Task: estimate the r2SCAN+rVV10 result for the (001) surface of NH4NaSO4·2H2O (space group P212121) (ending in Na over O).
Answer: out-of-plane displacement of outer sodium atoms (positive away from the slab centre) -0.37 Å

Q: What does r²SCAN give for the (10-10) surface plane of NdMgGa (space group No. 189) (terminated by Nd over Ga)?
A: The out-of-plane displacement of outer neodymium atoms (positive away from the slab centre) is -0.13 Å.